Computed values

crystal  symmetry  system  expt.  functional  remark  result
MgCu2  I4/mmm, #139  -3% uniaxial strain along [100]  unstrained MgCu2 (phase not stated): density = 5.8317 g/cm³ (single crystal, 80 K)  PBE  -  density 5.810 g/cm³; average nearest-neighbor distance 2.604 Å; distance from copper to the closest atom in its first coordination shell 2.542 Å; average strain perpendicular to the loading direction 1.602 %
Ti6Co3Al7  Pmm2, #25  at 15 GPa  -  r2SCAN  -  net magnetization 0.19 μB/atom
Cd6S2Se3Te  P3m1, #156  -  -  PBEsol  -  cell volume per atom 28.0 A^3/atom
Ti2WPdSi4  Pm, #6  -  -  MACE-MPA-0 (machine-learned potential)  doubtful: it relaxed to a cell whose proportions differ from the given one's by over 8%  incompressibility 141 GPa
MnCoNi6  P4/mmm  +1.5% uniaxial strain along [001]  -  PET-OMat-S (machine-learned potential)  -  cell volume per atom 11.1 A^3/atom
ordered Ge0.75Si0.25  P-4m2, #115  -  -  PET-OMat-S (machine-learned potential)  -  frequency of the lowest Γ-point optical mode (negative values denote imaginary frequencies) 88.47 cm-1
CuIn2  Cmmm, #65  -  -  PBEsol  -  density of states N(E) averaged over approximately EF ± 0.2 eV 0.351 states/eV per atom
SiSe2  Ibam  +1.5% biaxial strain in the (100) plane, other dimensions held  unstrained SiSe2 (phase not stated): band gap = 2.4 eV  PBE+D3(BJ)  -  calculated bandgap energy 1.53 eV
InAlO3  R-3c, #167  on the lattice of YAlO3  -  HSEsol  -  calculated bandgap energy 3.41 eV
Ni3Au3Sn2  Pm, #6  -  -  PET-OMat-S (machine-learned potential)  -  E_form -0.05 eV per atom
HgPbSSe  P3m1, #156  -  -  r²SCAN+rVV10  -  calculated bandgap energy 0.56 eV
α-Ge3N4  -  at 4 GPa  -  PBE+D3(BJ)  -  calculated lowest direct bandgap 2.617 eV